According to r²SCAN, triclinic Be$_2$Al$_4$GeSiN$_8$ in No. 1 has a ρ of 3.66 g/cc, a formation energy ΔE$_{cp}$ relative to the most competing phases of 22 meV/atom and a cohesive energy of 5.63 eV per atom.
At the r²SCAN level, orthorhombic Ti$_2$FeCoSi in No. 44 shows a ρ of 5.85 g/cc, a formation energy ΔE$_{cp}$ relative to the most competing phases of 210 meV/atom, a cohesive energy of 5.06 eV per atom and a DOS at the Fermi level of 0.75 per eV per atom.
At the r²SCAN level, monoclinic Ag$_2$BeF$_6$ in No. 13 shows a ρ of 5.06 g/cc, a formation energy ΔE$_{cp}$ relative to the most competing phases of 77 meV/atom and a cohesive energy of 3.62 eV per atom.
According to r²SCAN+rVV10, Sc2TiO5 in Pmmn has a ρ of 3.66 g/cc and a cohesive energy of 7.11 eV per atom.
According to r²SCAN+rVV10, CoZnPF in Cmc21 has a ρ of 5.98 g/cc, a formation energy ΔE$_{cp}$ relative to the most competing phases of 128 meV/atom, a cohesive energy of 3.90 eV per atom and a DOS at the Fermi level of 0.24 per eV per atom.
According to r²SCAN, Co3Si5 in P-6m2 has a ρ of 5.16 g/cc, a formation energy ΔE$_{cp}$ relative to the most competing phases of 180 meV/atom, a cohesive energy of 4.93 eV per atom and a DOS at the Fermi level of 0.43 per eV per atom.
According to optB86b-vdW, monoclinic Be$_2$PdBr$_4$Cl$_2$ in No. 12 has a ρ of 3.71 g/cc and a formation energy ΔE$_{cp}$ relative to the most competing phases of 20 meV/atom.
At the r²SCAN level, triclinic HgSiSF$_6$ in No. 2 shows a ρ of 5.04 g/cc and a cohesive energy of 3.84 eV per atom.
At the r²SCAN level, NaIn2Bi in P4/mmm shows a ρ of 7.10 g/cc, a formation energy ΔE$_{cp}$ relative to the most competing phases of 68 meV/atom, a cohesive energy of 2.21 eV per atom and a DOS at the Fermi level of 0.44 per eV per atom.
At the r²SCAN+rVV10 level, rhombohedral arsenic(III) fluoride in No. 160 shows a ρ of 3.42 g/cc and a cohesive energy of 3.69 eV per atom.
According to r²SCAN+rVV10, MoSe in P63/m has a ρ of 6.39 g/cc, a formation energy ΔE$_{cp}$ relative to the most competing phases of 94 meV/atom, a cohesive energy of 4.82 eV per atom and a DOS at the Fermi level of 0.54 per eV per atom.
At the r²SCAN level, monoclinic SrCoMoN$_3$ in No. 11 shows a ρ of 5.58 g/cc, a formation energy ΔE$_{cp}$ relative to the most competing phases of 105 meV/atom, a cohesive energy of 4.99 eV per atom and a DOS at the Fermi level of 0.28 per eV per atom.
At the r²SCAN+rVV10 level, triclinic GaSnTaO$_6$ in No. 2 shows a ρ of 7.85 g/cc and a cohesive energy of 6.02 eV per atom.
At the r²SCAN+U level, tetragonal Y$_2$Cu$_2$O$_5$ in No. 141 shows a ρ of 5.27 g/cc and a formation energy ΔE$_{cp}$ relative to the most competing phases of 274 meV/atom.
At the r²SCAN level, orthorhombic YAl$_2$N$_3$ in No. 36 shows a ρ of 4.12 g/cc, a formation energy ΔE$_{cp}$ relative to the most competing phases of 99 meV/atom and a cohesive energy of 5.92 eV per atom.
According to r²SCAN, cubic V$_6$SnSb in No. 200 has a ρ of 7.61 g/cc, a formation energy ΔE$_{cp}$ relative to the most competing phases of 16 meV/atom, a cohesive energy of 4.43 eV per atom and a DOS at the Fermi level of 0.87 per eV per atom.
According to r²SCAN+rVV10, BiSbSe3 in P21/m has a ρ of 6.42 g/cc, a formation energy ΔE$_{cp}$ relative to the most competing phases of 34 meV/atom and a cohesive energy of 3.02 eV per atom.
At the r²SCAN+rVV10 level, tetragonal magnesium carbodiimide in No. 122 shows a ρ of 1.98 g/cc, a formation energy ΔE$_{cp}$ relative to the most competing phases of 113 meV/atom and a cohesive energy of 5.46 eV per atom.
At the r²SCAN level, monoclinic CaAl$_5$P$_3$ in No. 11 shows a ρ of 2.38 g/cc, a cohesive energy of 3.94 eV per atom and a DOS at the Fermi level of 0.149 per eV per atom.
At the r²SCAN level, trigonal AuGaZrO$_4$ in No. 157 shows a ρ of 7.97 g/cc, a formation energy ΔE$_{cp}$ relative to the most competing phases of 103 meV/atom and a cohesive energy of 5.59 eV per atom.
According to r²SCAN+U, CuB2O4 in I-42d has a ρ of 4.00 g/cc and a formation energy ΔE$_{cp}$ relative to the most competing phases of -53 meV/atom. As measured, it has a density of 3.86 g/cm³ (powder).
According to r²SCAN, trigonal Li$_3$LaAs$_2$ in No. 164 has a ρ of 4.44 g/cc, a formation energy ΔE$_{cp}$ relative to the most competing phases of -19 meV/atom and a cohesive energy of 3.58 eV per atom.
According to r²SCAN, tetragonal Ca$_2$CuSe$_3$ in No. 129 has a ρ of 4.22 g/cc, a formation energy ΔE$_{cp}$ relative to the most competing phases of 89 meV/atom, a cohesive energy of 4.14 eV per atom and a DOS at the Fermi level of 0.44 per eV per atom.
At the r²SCAN level, HfGe3 in I4/mmm shows a ρ of 9.10 g/cc, a formation energy ΔE$_{cp}$ relative to the most competing phases of 304 meV/atom, a cohesive energy of 4.56 eV per atom and a DOS at the Fermi level of 0.47 per eV per atom.
At the HSE06 level, triclinic Pr$_2$MgCrO$_6$ in No. 2 shows a ρ of 6.54 g/cc and a formation energy ΔE$_{cp}$ relative to the most competing phases of 3 meV/atom.
According to r²SCAN, orthorhombic K$_2$AgO(NO$_3$) in No. 29 has a ρ of 3.24 g/cc, a formation energy ΔE$_{cp}$ relative to the most competing phases of 65 meV/atom and a cohesive energy of 3.50 eV per atom.
At the r²SCAN+U level, monoclinic Y$_2$Mn$_2$O$_5$ in No. 12 shows a ρ of 4.62 g/cc and a formation energy ΔE$_{cp}$ relative to the most competing phases of 88 meV/atom.
According to r²SCAN, triclinic Tl$_2$Ba$_2$GeSe$_5$ in No. 2 has a ρ of 5.96 g/cc, a formation energy ΔE$_{cp}$ relative to the most competing phases of 6 meV/atom and a cohesive energy of 3.72 eV per atom.
According to r²SCAN, cubic Ba$_3$Y$_2$Ir$_2$O$_{12}$ in No. 224 has a ρ of 6.77 g/cc, a formation energy ΔE$_{cp}$ relative to the most competing phases of 24 meV/atom and a cohesive energy of 5.71 eV per atom.
At the r²SCAN level, orthorhombic MgVSiO$_4$ in No. 62 shows a ρ of 3.75 g/cc, a formation energy ΔE$_{cp}$ relative to the most competing phases of 11 meV/atom and a cohesive energy of 6.04 eV per atom.
At the r²SCAN+U level, monoclinic dimanganese trioxide in No. 15 shows a ρ of 5.09 g/cc. In experiments on Mn2O3 (phase not stated), the density is 4.89 g/cm³ (298 K).
According to r²SCAN+rVV10, monoclinic NbCO$_4$ in No. 14 has a ρ of 3.58 g/cc, a formation energy ΔE$_{cp}$ relative to the most competing phases of 64 meV/atom and a cohesive energy of 6.48 eV per atom.